{"compound": "amorphous In-Zn oxide (In:Zn = 1:5)", "system": "O atom (neighbours Zn at 1.93 Å (which has 4 O), Zn at 1.96 Å (4 O), In at 2.12 Å (5 O); 2.46 Å from the defect) at interstitial H (charge -1; as H on metal; nearest metals Zn at 1.6 Å, Zn at 1.7 Å, Zn at 2.7 Å, Zn at 2.8 Å and In at 2.8 Å)", "method": "HSE06 ΔSCF on r²SCAN geometries", "remark": "not checked against measurements; a learned potential made the glass; usually not the lowest form at this charge; without the cell's charged background, about 0.2 eV higher per unit of positive charge", "O 1s binding energy relative to the average for oxygen in the defect-free film [eV]": -0.41}
{"compound": "SiH2I2* on the Ni-terminated δ-Ni2Si(100) surface (axes b < a < c)", "method": "detailed balance with unit sticking on optB88-vdW//rev-vdW-DF2", "remark": "the same calculation in rev-vdW-DF2 missed its lab check on binding energies; an adsorbate has partly split; some starts fell apart, so it may be short-lived", "log10 of the thermal desorption rate constant k_des in s⁻¹ at 200 °C": -8.8, "log10 of the thermal desorption rate constant k_des in s⁻¹ at 300 °C": -4.3, "log10 of the thermal desorption rate constant k_des in s⁻¹ at 400 °C": -1.1}
{"compound": "bare α-Al2O3(0001)", "system": "F atom (bonded to Al of the surface; one of 3 alike) of reacted NF3 (split into NO (with O from the slab, with no bond to the surface) and 3 × F (on Al)), coverage 0.73 per nm²", "method": "r²SCAN ΔSCF on r²SCAN+rVV10 geometries", "remark": "not checked against measurements; other products may be lower", "F 1s binding energy minus that of F bonded to N in gaseous NF3 [eV]": -5.43, "initial-state contribution to the fluorine 1s chemical shift from fluorine bonded to nitrogen in NF3 vapour [eV]": -4.23, "F 1s BE shift due to final-state effects, referenced to F bound to N in NF3 vapor [eV]": -1.20}
{"compound": "gaseous Fe(mmp)2", "system": "mmp: 1-methoxy-2-methyl-2-propoxo", "method": "PBE0-D3(BJ)", "relative energy of the triplet spin state with respect to the quintet [kJ mol⁻¹]": 55.8}
{"compound": "the transition state of the gas-phase protolysis CoCp2 + HI → CoCpI + CpH", "system": "doublet path, step 1 of 2", "method": "ωB97X-D3(BJ)", "d(Co–C) for the bond broken by the reaction [Å]": 2.07, "Co–C Mayer BO (bond cleaved in the reaction)": 2.16, "d(H–I) for the bond broken by the reaction [Å]": 1.99, "H–I Mayer BO (bond cleaved in the reaction)": 0.52, "Co–I distance (bond formed in the reaction) [Å]": 4.00, "Mayer bond index of the Co-I bond that the reaction creates": 0.07}
{"compound": "gaseous SeMe", "system": "name: methylselenium", "method": "r²SCAN-D4//ωB97X-D3(BJ)", "remark": "not checked against measurements", "IE_v [eV]": 8.83, "AIE [eV]": 8.81, "E(neutral) − E(anion) with both at the neutral equilibrium geometry [eV]": 1.63, "adiabatic electron affinity [eV]": 1.66, "VDE of the anion [eV]": 1.70}
{"compound": "aqueous cleavage of the Si-O bond of Si(OSi(OH)3)F2-OSi(OH)3 (a cluster model of SiO2) by water", "system": "associative route in pure H₂O, 3 explicit waters in addition to the reactants", "method": "ωB97M-V/SMD//B3LYP-D4", "remark": "this method missed its lab check", "ΔGRC relative to isolated reactants (T = 25 °C) [kJ mol⁻¹]": 0.2, "Gibbs free energy of the first transition state (Si-O bond formation) relative to the separated reactants at 25 °C [kJ mol⁻¹]": 19.4, "ΔG of the first intermediate (adduct) vs. separated reactants at 25 °C [kJ mol⁻¹]": 17.9, "G_rel of intermediate 2 (adduct, 25 °C, reference: reactants at infinite separation) [kJ mol⁻¹]": 30.4, "ΔG(TS3, Si–O cleavage + H transfer) vs. separated reactants at 25 °C [kJ mol⁻¹]": 38.6, "free energy of the product complex with respect to the isolated reactants at 25 °C [kJ mol⁻¹]": 11.5}
{"compound": "bilayer of WSSe (Se-W-S from the bottom) on MoSSe (S-Mo-Se from the bottom) midway between AbA BcB and AbA CaC stacking", "system": "stacking sequence read from the bottom up, capital letters denote anions, lattice-matched by strain", "method": "rev-vdW-DF2", "remark": "not checked against measurements", "dipole potential step (upper vacuum relative to lower vacuum) [mV]": 54.0}
{"compound": "isolated slab with 5 metal-atom layers built from bulk ferroelectric Pca21 Hf0.5Zr0.5O2 in the (111) orientation", "system": "1×2 slab, polar along c, layer-by-layer Hf/Zr ordering, each 91 Å² cell carrying 3 added F⁻ on its positive face and 3 F in place of O on its negative face", "method": "PBEsol on r²SCAN+rVV10 geometries", "remark": "not checked against measurements; includes the effect of the field from its faces' net charge", "surface excess energy per unit area, averaged over the top and bottom surfaces and referenced to the crystal and free HF and H2O at 0 K [J/m²]": 0.645, "excess energy over the bulk monoclinic (P21/c) polymorph and free HF and H2O molecules at 0 K [meV per cation]": 237.9, "energy change relative to the clean slab per surface charge pair added, with HF uptake and H2O release (negative if favourable) [eV]": -2.664}
{"compound": "amorphous TiO2 with 4.1 OH per nm²", "system": "reaction O-H* + Hf(MeCp)2Me2 → O-Hf(MeCp)Me2* + MeCpH (Hf(MeCp)2Me2 = dimethylbis(methylcyclopentadienyl)hafnium), 1.46 nm² cell, gas at 10 Pa", "method": "transition-state theory on optB88-vdW//r²SCAN+rVV10", "remark": "r2SCAN+rVV10 missed its lab check on sticking probabilities; an upper limit; one patch of a glass that a learned potential made; with estimated vibrations", "log10 k_fwd (k_fwd in s⁻¹, adsorbed reactant) at 250 °C": 2.3}
{"compound": "gas-phase reaction NHCHCHNH → NHCHCN + H2", "method": "transition-state theory on r²SCAN-D4//PBE0-D3(BJ) with Lindemann falloff", "remark": "the same calculation in ωB97M-V missed its lab check on main-group rates", "log10(k/s⁻¹) at 300 °C and 100 Pa N2": -20.8}
{"compound": "normal-density amorphous SiO2 generated by bond switching", "system": "one He atom, single-cell bottleneck in a ring containing 8 silicon and 8 oxygen atoms, center-to-nearest-atom distance 2.12 Å in the pristine glass, closest approach 2.34 Å between He and O, evaluated at the transition state", "method": "r²SCAN+rVV10", "remark": "the glass is a bond-switching model", "atoms-in-molecules (AIM) charge on helium [e]": -0.02, "max. glass-atom displacement [Å]": 0.22, "strain energy E_strain of the host glass [eV]": 0.06}